Calculations on [Cr(C2H4NO2)(OH)(H2O)3]⁺ in aqueous solution (octahedral, quartet, ligand bound by 1 amine N and 1 carboxyl O; ligand, in any protonation state: glycinate) with ωB97M-V/SMD//B3LYP-D4 with no outer waters yield a Wiberg bond order of the Cr–O(carboxyl) bond of 0.37, a Wiberg bond order between chromium and the ligand's amine nitrogen of 0.41, a Wiberg bond index (WBI) between Cr and the hydroxo ligand of 0.62, a smallest WBI between Cr and a coordinated water molecule of 0.28 and a max Wiberg BO for Cr–aqua bonds of 0.32.